Computed values

Task: estimate the r²SCAN+U result for orthorhombic PuK2Cl5 in Pnma.
Answer: number of 3p electrons per potassium atom in filled states 6.0, DOS-weighted average of E − E_VBM over occupied K 3p states -12.52 eV, number of 6d electrons per plutonium atom in filled states 1.8, number of 5f electrons per plutonium atom in filled states 5.2, DOS-weighted average of E − E_VBM over occupied Pu 5f states -0.59 eV and number of 3p electrons per chlorine atom in filled states 5.5

Task: estimate the r²SCAN result for hexagonal In3CuLa3Ge2 in P-62m.
Answer: number of 5d electrons per lanthanum atom in filled states 2.2, occupied La 5d band centre relative to E_F -2.19 eV, number of 4f electrons per lanthanum atom in filled states 0.2, occupied La 4f band centre relative to E_F -1.59 eV, number of 3d electrons per copper atom in filled states 9.7 and occupied Cu 3d band centre relative to E_F -3.19 eV

Q: What does r²SCAN+rVV10 give for orthorhombic SnPdBaSb in Cmcm?
A: The number of 5p electrons per barium atom in filled states is 6.0, the occupied Ba 5p band centre relative to E_F is -13.66 eV, the number of 4d electrons per palladium atom in filled states is 9.4, the occupied Pd 4d band centre relative to E_F is -3.35 eV, the number of 5s electrons per tin atom in filled states is 1.5 and the occupied Sn 5s band centre relative to E_F is -7.31 eV.

Task: estimate the r²SCAN result for Y5Co2Sn in I4/mcm.
Answer: number of 4d electrons per yttrium atom in filled states 2.1, occupied Y 4d band centre relative to E_F -1.58 eV, number of 3d electrons per cobalt atom in filled states 7.8, occupied Co 3d band centre relative to E_F -1.98 eV, number of 5s electrons per tin atom in filled states 1.4 and occupied Sn 5s band centre relative to E_F -7.61 eV

Task: estimate the r²SCAN+rVV10 result for triclinic C18H28CoF6O6 in P-1.
Answer: number of 3d electrons per cobalt atom in filled states 7.2, DOS-weighted average of E − E_VBM over occupied Co 3d states -1.95 eV, number of 1s electrons per hydrogen atom in filled states 0.6, DOS-weighted average of E − E_VBM over occupied H 1s states -5.71 eV, number of 2p electrons per carbon atom in filled states 2.6 and DOS-weighted average of E − E_VBM over occupied C 2p states -5.93 eV

Task: estimate the r²SCAN result for tetragonal PtMg2LaSi in I4mm.
Answer: number of 3p electrons per silicon atom in filled states 3.6 and occupied Si 3p band centre relative to E_F -2.22 eV

Task: estimate the r²SCAN result for orthorhombic In2ZnLa in Cmcm.
Answer: number of 5s electrons per indium atom in filled states 1.2, occupied In 5s band centre relative to E_F -5.73 eV, number of 5p electrons per indium atom in filled states 2.3 and occupied In 5p band centre relative to E_F -2.70 eV

Task: estimate the r²SCAN result for tetragonal SrTeO4 in I4_1/a.
Answer: number of 5s electrons per tellurium atom in filled states 0.7, DOS-weighted average of E − E_VBM over occupied Te 5s states -7.96 eV, number of 5p electrons per tellurium atom in filled states 1.3, DOS-weighted average of E − E_VBM over occupied Te 5p states -4.03 eV, number of 2p electrons per oxygen atom in filled states 5.0 and DOS-weighted average of E − E_VBM over occupied O 2p states -1.59 eV

Q: What does r²SCAN+U give for trigonal FeAsO4 in P3_121?
A: The number of 3d electrons per iron atom in filled states is 5.7, the DOS-weighted average of E − E_VBM over occupied Fe 3d states is -5.03 eV, the number of 4s electrons per arsenic atom in filled states is 0.5, the DOS-weighted average of E − E_VBM over occupied As 4s states is -8.64 eV, the number of 4p electrons per arsenic atom in filled states is 1.1 and the DOS-weighted average of E − E_VBM over occupied As 4p states is -4.58 eV.

Q: What does r²SCAN give for monoclinic LiRhS2O8 in C2/m?
A: The number of 4d electrons per rhodium atom in filled states is 7.3, the DOS-weighted average of E − E_VBM over occupied Rh 4d states is -2.06 eV, the number of 3p electrons per sulfur atom in filled states is 1.2, the DOS-weighted average of E − E_VBM over occupied S 3p states is -7.36 eV, the number of 2p electrons per oxygen atom in filled states is 4.9 and the DOS-weighted average of E − E_VBM over occupied O 2p states is -4.21 eV.

Q: What does r²SCAN give for tetragonal Ga8CoDy2 in P4/mmm?
A: The number of 5d electrons per dysprosium atom in filled states is 2.6, the occupied Dy 5d band centre relative to E_F is -2.95 eV, the number of 3d electrons per cobalt atom in filled states is 8.0, the occupied Co 3d band centre relative to E_F is -1.82 eV, the number of 4s electrons per gallium atom in filled states is 1.1 and the occupied Ga 4s band centre relative to E_F is -6.46 eV.

Q: What does r²SCAN+rVV10 give for monoclinic WTe2 in C2/m?
A: The number of 5d electrons per tungsten atom in filled states is 5.1, the occupied W 5d band centre relative to E_F is -2.78 eV, the number of 5s electrons per tellurium atom in filled states is 1.8, the occupied Te 5s band centre relative to E_F is -11.51 eV, the number of 5p electrons per tellurium atom in filled states is 4.1 and the occupied Te 5p band centre relative to E_F is -3.29 eV.

Task: estimate the r²SCAN+rVV10 result for Ba3Sr3Sb2As4 in P-62m.
Answer: number of 4s electrons per arsenic atom in filled states 1.8, DOS-weighted average of E − E_VBM over occupied As 4s states -9.85 eV, number of 4p electrons per arsenic atom in filled states 4.5 and DOS-weighted average of E − E_VBM over occupied As 4p states -1.77 eV

Task: estimate the r²SCAN result for tetragonal ZnNb4Ge in P4/mcc.
Answer: number of 4p electrons per germanium atom in filled states 2.9 and occupied Ge 4p band centre relative to E_F -3.83 eV

Q: What does r²SCAN+U give for Ca2Fe2O5 in Pnma?
A: The number of 3d electrons per iron atom in filled states is 5.7, the DOS-weighted average of E − E_VBM over occupied Fe 3d states is -5.83 eV, the number of 2p electrons per oxygen atom in filled states is 5.3 and the DOS-weighted average of E − E_VBM over occupied O 2p states is -2.98 eV.

Q: What does r²SCAN give for tetragonal AlCd2NaO4 in I-42m?
A: The number of 4d electrons per cadmium atom in filled states is 9.9, the DOS-weighted average of E − E_VBM over occupied Cd 4d states is -6.32 eV, the number of 3p electrons per aluminum atom in filled states is 0.8, the DOS-weighted average of E − E_VBM over occupied Al 3p states is -2.86 eV, the number of 2p electrons per oxygen atom in filled states is 5.3 and the DOS-weighted average of E − E_VBM over occupied O 2p states is -1.83 eV.

Q: What does r²SCAN give for hexagonal Nb3AsTe3 in P6_3/m?
A: The number of 4d electrons per niobium atom in filled states is 4.4, the occupied Nb 4d band centre relative to E_F is -2.58 eV, the number of 4s electrons per arsenic atom in filled states is 1.5, the occupied As 4s band centre relative to E_F is -11.70 eV, the number of 4p electrons per arsenic atom in filled states is 3.6 and the occupied As 4p band centre relative to E_F is -3.86 eV.

Task: estimate the r²SCAN result for tetragonal SnZn4Ca5 in P4/mmm.
Answer: number of 3d electrons per zinc atom in filled states 10, occupied Zn 3d band centre relative to E_F -7.17 eV, number of 5s electrons per tin atom in filled states 1.8, occupied Sn 5s band centre relative to E_F -7.10 eV, number of 5p electrons per tin atom in filled states 3.6 and occupied Sn 5p band centre relative to E_F -1.93 eV

Q: What does r²SCAN give for tetragonal Fe6Ta2B in I4/mmm?
A: The number of 5d electrons per tantalum atom in filled states is 4.1, the occupied Ta 5d band centre relative to E_F is -2.71 eV, the number of 3d electrons per iron atom in filled states is 6.8, the occupied Fe 3d band centre relative to E_F is -2.32 eV, the number of 2p electrons per boron atom in filled states is 2.8 and the occupied B 2p band centre relative to E_F is -4.45 eV.

Task: estimate the r²SCAN+rVV10 result for BaSn2S3 in Pm.
Answer: number of 5p electrons per barium atom in filled states 6.0, DOS-weighted average of E − E_VBM over occupied Ba 5p states -12.82 eV, number of 5s electrons per tin atom in filled states 1.8, DOS-weighted average of E − E_VBM over occupied Sn 5s states -5.89 eV, number of 5p electrons per tin atom in filled states 1.9 and number of 3p electrons per sulfur atom in filled states 4.9

Task: estimate the r²SCAN result for BaNiIn6 in P4/mmm.
Answer: number of 5p electrons per indium atom in filled states 2.2 and occupied In 5p band centre relative to E_F -3.07 eV

Task: estimate the r²SCAN+rVV10 result for tetragonal Bi5Ba8Te in I-4.
Answer: number of 5p electrons per barium atom in filled states 6.0, occupied Ba 5p band centre relative to E_F -13.44 eV, number of 6s electrons per bismuth atom in filled states 1.8, occupied Bi 6s band centre relative to E_F -9.33 eV, number of 6p electrons per bismuth atom in filled states 4.8 and occupied Bi 6p band centre relative to E_F -0.78 eV

Q: What does r²SCAN give for trigonal Ga2Ta3TiC2 in P3m1?
A: The number of 4p electrons per gallium atom in filled states is 2.2, the occupied Ga 4p band centre relative to E_F is -3.37 eV, the number of 2p electrons per carbon atom in filled states is 3.3 and the occupied C 2p band centre relative to E_F is -4.92 eV.

Q: What does r²SCAN+U give for triclinic MoFeMg2O6 in P1?
A: The number of 3d electrons per iron atom in filled states is 6.1, the DOS-weighted average of E − E_VBM over occupied Fe 3d states is -3.59 eV, the number of 4d electrons per molybdenum atom in filled states is 3.3, the DOS-weighted average of E − E_VBM over occupied Mo 4d states is -6.18 eV, the number of 2p electrons per oxygen atom in filled states is 5.1 and the DOS-weighted average of E − E_VBM over occupied O 2p states is -4.19 eV.

Q: What does r²SCAN give for Zr5Ga2Sb in I4/mcm?
A: The number of 5s electrons per antimony atom in filled states is 1.4, the occupied Sb 5s band centre relative to E_F is -10.20 eV, the number of 5p electrons per antimony atom in filled states is 3.6 and the occupied Sb 5p band centre relative to E_F is -3.55 eV.

Q: What does r²SCAN give for Y2NbIr4Ga3 in P-4m2?
A: The number of 4s electrons per gallium atom in filled states is 1.1, the occupied Ga 4s band centre relative to E_F is -7.36 eV, the number of 4p electrons per gallium atom in filled states is 2.3 and the occupied Ga 4p band centre relative to E_F is -3.39 eV.

Q: What does r²SCAN+U give for tetragonal CrCoCuO4 in P4_122?
A: The number of 2p electrons per oxygen atom in filled states is 5.1 and the DOS-weighted average of E − E_VBM over occupied O 2p states is -3.97 eV.

Task: estimate the r²SCAN result for rhombohedral Sn2Au15Sr2 in R-3m.
Answer: number of 5d electrons per gold atom in filled states 9.8, occupied Au 5d band centre relative to E_F -4.47 eV, number of 5s electrons per tin atom in filled states 1.7, occupied Sn 5s band centre relative to E_F -7.13 eV, number of 5p electrons per tin atom in filled states 2.8 and occupied Sn 5p band centre relative to E_F -3.38 eV

Task: estimate the r²SCAN result for GdY3V4O16 in C222.
Answer: number of 3d electrons per vanadium atom in filled states 2.9, DOS-weighted average of E − E_VBM over occupied V 3d states -3.00 eV, number of 2p electrons per oxygen atom in filled states 4.8 and DOS-weighted average of E − E_VBM over occupied O 2p states -1.93 eV

Task: estimate the r²SCAN result for tetragonal Ir3RuLa2P4 in P-4m2.
Answer: number of 5d electrons per lanthanum atom in filled states 2.3, occupied La 5d band centre relative to E_F -3.29 eV, number of 4f electrons per lanthanum atom in filled states 0.2, occupied La 4f band centre relative to E_F -2.27 eV, number of 4d electrons per ruthenium atom in filled states 7.4 and occupied Ru 4d band centre relative to E_F -2.77 eV

Q: What does r²SCAN+rVV10 give for monoclinic Y4Te5Se in C2/m?
A: The number of 4d electrons per yttrium atom in filled states is 1.9, the number of 5s electrons per tellurium atom in filled states is 1.7, the occupied Te 5s band centre relative to E_F is -10.46 eV, the number of 5p electrons per tellurium atom in filled states is 4.6, the occupied Te 5p band centre relative to E_F is -1.98 eV and the number of 4p electrons per selenium atom in filled states is 4.8.

Q: What does r²SCAN+U give for orthorhombic PuZnRbF6 in Imma?
A: The number of 4p electrons per rubidium atom in filled states is 6.0, the DOS-weighted average of E − E_VBM over occupied Rb 4p states is -10.20 eV, the number of 3d electrons per zinc atom in filled states is 10, the DOS-weighted average of E − E_VBM over occupied Zn 3d states is -5.38 eV, the number of 6d electrons per plutonium atom in filled states is 0.9 and the DOS-weighted average of E − E_VBM over occupied Pu 6d states is -5.79 eV.